Calculated properties

Compound  Symmetry  System  Theory  Result
Bi3 Sb1 Te6  Pm, No. 6  +3% isotropic strain within the (001) plane  GFN1-xTB (tight binding)  strain energy per atom 9.772 meV per atom; half-trace of the in-plane stress tensor (compression negative) 1.703 GPa
As1 Mg2 Rb1 Se1  I-4m2, No. 119  under biaxial strain of -1.5% in the (001) plane, other dimensions fixed  PBEsol+D3  strain energy per atom 3.670 meV per atom; half-trace of the in-plane stress tensor (compression negative) -1.317 GPa
CoNiSi4  P4/mmm  +1.5% biaxial strain in the (001) plane  GFN1-xTB (tight binding)  strain energy per atom 2.442 meV per atom; half-trace of the in-plane stress tensor (compression negative) 2.003 GPa
Al1 As1 B2 P2  P3m1, No. 156  -1.2% axial strain in the [0001] direction  DFT (PBE)  strain energy per atom 2.048 meV per atom; σ_uniaxial (tensile > 0) -3.349 GPa